Computed values

## non-crystalline Al2O3 carrying 7.2 OH per nm² of surface, surface O atom (bonded to 3 Al; accepting an H bond from O; 2.9 Å below the adsorbate-free surface's top heavy atom) beside intact adsorbed GeCl4, surface concentration Γ = 0.90 nm⁻²
r²SCAN+rVV10 results
remark: one small patch, and a learned potential made the glass; the surface is metastable, as it has a lower form; a bond of the surface opens
smallest bonded O–Al distance: 1.79 Å
d_max(O–Al): 1.93 Å
r(H···A) as hydrogen-bond acceptor from O–H: 1.54 Å